{"formula": "Sr8Ca7CrO16", "sg": "P-1", "xc": "r²SCAN0", "maximum local moment m_max [Bohr magnetons]": 3.30, "magnetization [T]": 0.10, "FM stabilisation energy against the most favourable competing order [meV per magnetic atom]": 0.0}
{"formula": "IrSi2", "sg": "C2/m", "xc": "r²SCAN", "shear modulus μ [GPa]": 62, "Young modulus [GPa]": 167}
{"formula": "Ba2HLuO5Zr", "sg": "Pmc21", "xc": "r²SCAN", "total magnetic moment per atom [μ_B/atom]": 0.00}
{"formula": "Ag24(AsO4)7(PO4)", "sg": "P-4", "xc": "HSE06", "total magnetic moment per atom [μ_B/atom]": 0.00}
{"formula": "KAg2SbS4", "sg": "I-42m", "xc": "DD-RSH-CAM with spin-orbit coupling", "calculated E_gap [eV]": 1.86}
{"formula": "Ba7CuIr8F48", "sg": "P1", "xc": "r²SCAN", "V/N [Å3/atom]": 14.3}
{"formula": "GeSiTe2", "sg": "P63mc", "xc": "r²SCAN", "total magnetic moment per atom [μ_B/atom]": 0.00}
{"formula": "CCl2La2", "sg": "P-3m1", "xc": "r²SCAN+rVV10", "V/N [Å3/atom]": 26.0}
{"formula": "BeGeN2", "sg": "Pna21", "xc": "HSE06 with spin-orbit coupling where it matters, at 300 K", "electron density-of-states effective mass (HSE06) [m0]": 0.37}
{"formula": "LiAl5Sb4Te2", "sg": "C2", "xc": "HSE06", "calculated E_gap [eV]": 1.87}
{"formula": "ordered Mg0.8Cd0.2Te(310)", "sg": "I4/m", "xc": "band alignment (HSE06, as a correction to r²SCAN+rVV10)", "band-edge margin for hydrogen production at pH 7 with the HSE06 hybrid functional [eV]": -0.32, "E(O₂/H₂O) − EV (HSE06, pH 7) [eV]": -0.28, "limiting overpotential available for splitting neutral water on the most stable crystal face at the HSE06 level [eV]": -0.32}
{"formula": "AlK3O3(11-1)", "sg": "C2/m", "xc": "r²SCAN", "surface energy γ [J/m²]": 0.39}